## bare Si(100) in the p(2×2) buckled-dimer reconstruction, C atom (bonded to 3 F and C; one of 2 alike) of intact adsorbed hexafluoroacetylacetone (enol), coverage 0.85 per nm²
PBEsol ΔSCF on r2SCAN+rVV10 geometries results
remark: its lab check passed, but had no case like this; less sure, as electrons probably drifted into a level that the hole pulls down
EB(C 1s) (adsorbate-free surface E_vac = 0, calibrated to one experimental line): 296.96 eV

## O-site N dopant in amorphous InGaZnO (In/Ga/Zn = 1/1/2), at an O site originally bonded to Ga at 1.86 Å, Ga at 1.88 Å, Zn at 1.99 Å
HSE06 (relaxed in HSE06) results
remark: a learned potential made the glass; not checked against measurements, and a related check on crystals missed; one site in one model
O vacancy filling energy relative to ½N2 (q = 0 empty, q = -1 filled, EF at the CBM, negative if exothermic): -0.03 eV
O vacancy filling energy relative to ½N2 (q = +2 empty, q = -1 filled, EF at the CBM, negative if exothermic): -0.77 eV